{"formula": "HfSn2", "case": "(0001) film, about 13 Å thick, with Pb for the outermost Sn", "xc": "WC", "vacuum work function [eV]": 4.02}
{"formula": "Sn3SSe3Te2", "case": "As at the Se position (As_Se) (site 3 of 3) in a sheet, 16.7% As doping", "xc": "r²SCAN", "remark": "doubtful: the k-mesh, or the interpolation on it, may be too coarse", "vacuum work function [eV]": 5.73}
{"formula": "PdAu intermetallic", "sg": "No. 166", "case": "(10-10) surface plane, film thickness 4.9 Å", "xc": "revPBE", "vacuum work function [eV]": 5.29}
{"formula": "NaScHgCd intermetallic", "sg": "No. 99", "case": "(110) surface plane, film thickness 4.9 Å", "xc": "revPBE", "vacuum work function [eV]": 2.00}